DFT results

According to r2SCAN+rVV10, a (010)-oriented surface of orthorhombic AcAlN2 (space group Cmce, no. 64) has a surface energy of 1.34 J/m².
According to DFT-r2SCAN, tetragonal RbCuH2 (space group P4/mmm, no. 123) has a mass per unit volume of 3.29 g/cc, a formation energy with respect to competing phases of 158 meV atom⁻¹ and an E_coh of 2.36 eV atom⁻¹.
At the VASP (PBE, rigid bands) level, CH3|Si2|Cl at +1.5% strain with 15×10¹² electrons per cm² shows a V_gate of 2.98 V and a capacitive equivalent oxide thickness (CET) of 1.65 nm.
At the VASP (PBEsol) level, ZnO, doped with 10^15 cm⁻³ Li, grown at 1000 °C with anion share 0.8 and 10^0 bar of hydrogen (remark: hydrogen from H2 or its compound with the anion, whichever gives it the lower chemical potential) shows an acceptor ionization energy EA of 0.234 eV.
According to DFT-r2SCAN, Co2Ni3Ga4 (space group P-31m) has a largest atomic magnetic moment of 1.83 μB, a spontaneous magnetization of 0.03 T, an absolute value of the spin polarization at EF of 7 % and a magnetic energy difference ΔE = E_other − EFM (lowest-energy other order) of -24 meV per magnetic atom.
According to our DFT code (PBEsol), TiN: the TiN(001) surface with 3 Al added and 1 N removed, structure 2ec6b6 has an E − E_initial of 0.00 eV.
At the DFT-r2SCAN level, rhombohedral Ac2ThO5 (space group R-3m, no. 166) shows a formation energy per atom of -3.81 eV atom⁻¹.
At the DFT-r2SCAN level, the (211) surface of CaLuPd2 (space group Fm-3m) shows a WF of 3.00 eV.
According to DFT-HSE06, orthorhombic Na3VO4 (sodium orthovanadate) (space group Pnma, no. 62) has a calculated direct gap Eg^dir of 5.34 eV.
According to DFT-PBE, a (010)-oriented surface of orthorhombic CsBa2PtAu2 (space group Cmcm, no. 63) has a surface energy of 0.04 J/m².
At the VASP (PBE+U) level, Cd in Ga30In6N36 shows a barrier to non-radiative hole capture of 0.0293 eV and a log10 hole capture coefficient of -4.89 cm³/s.
At the HSE06 defect energies with mass action level, niobium-doped WSe2 with a dopant concentration of 10^19.85 cm⁻³, annealed at 425 °C after growth at 900 °C, an anion share of 0.3 and a hydrogen partial pressure of 10^−3.5 bar (remark: an upper limit) shows a compensating charge density (log10 of the value in cm⁻³) of 12.